| Crystal | Symmetry | Theory | Remark | Mean electron mass [m_e] |
|---|---|---|---|---|
| KScHf₂O₆ (potassium scandium hafnium oxide) | #38 | GGA-PBEsol | doubtful | 1.86 |